Computed values

We ran DFT (PBEsol) on Te substituting for S (site 5 of 5) in HgZn5S5Se in P3m1 (1 in 20) and found that its energy of substitution is 1.17 eV.

We ran r2SCAN+SOC on W substituting for Ge in tetragonal Ge2Hf3 in P4/mbm (sublattice concentration 1/12) (remark: doubtful: it includes the strain energy of another functional's geometry) and found that its energy of substitution is 3.32 eV.

When orthorhombic LaSi4Y3 in Amm2 is calculated with DFT (r2SCAN), the mean separation ⟨d⟩ between yttrium and its 6 closest neighbors is 3.023 Å.

We ran hybrid DFT (HSE06) on the (11-20) surface plane of hexagonal NiSiZr in P63mc (4.0 Å slab) (remark: doubtful) and found that its electron affinity is 3.91 eV.

We ran hybrid DFT (HSE06) on a neutral Mg monovacancy in tetragonal AsAu5Mg in P4/mmm (28-atom cell, chemical potentials of the pure elements) (remark: doubtful: it includes the strain energy of another functional's geometry) and found that its ΔE_f is 1.96 eV.

We ran r2SCAN+rVV10 on a neutral F monovacancy in monoclinic FO4VZr in C2/m (supercell of 28 atoms) and found that its M_tot per cell is 1 Bohr magnetons and its max. atomic spin moment m_s is 0.321 Bohr magnetons.

When Zr substituting for Ta (site 1 of 2) in Bi4Ta2O11 in P-1 (1 in 4) is calculated with TM, the calculated largest eigenvalue gap in the neighborhood of the Fermi level is 2.292 eV and the calculated HOMO-LUMO energy gap ΔE_HL is 0.134 eV.

We ran DFT (LDA) on a neutral C vacancy (site 2 of 2) in V8GaC4 in P-1 (26-atom cell) and found that its density of states within about 0.4 eV of the Fermi energy is 0.825 states/eV per atom.